DFT results

Q: What does TASK on r2SCAN geometries give for the 3C polytype of SiC (F-43m) with tellurium substituting for 3.12% of the carbon at a dopant density of 1.5×10²¹ cm⁻³ (neutral dopants on a regular lattice, r2SCAN cell of the dopant-free crystal, SOC off) (remark: the same calculation in HSE06 missed its lab check; the mass is rough, as the band is strongly mixed)?
A: The optical m* for n-type carriers is 0.386 m₀ and the bare free-carrier plasmon energy is 3.29 eV.